| Compound | Symmetry | System | Theory | Defect formation energy [eV] |
|---|---|---|---|---|
| Ba₂Ta₅O₉ | P4/mmm | neutral V_Ta (6-fold site), 32-atom simulation cell, with respect to the elemental phases | r2SCAN | 4.8 |